r²SCAN predicts that the undissociated basal screw dislocation in aluminum nitride (space group #186) (Burgers vector 1/3⟨11-20⟩, line along ⟨11-20⟩, core structure: shuffle set, in the middle of a six-membered ring, dipole array with cores 15 Å apart) (remark: not checked against measurements) has a d_min(Al-N) at the core of 1.84 angstrom and a d_max(Al–N) at the core of 2.08 angstrom.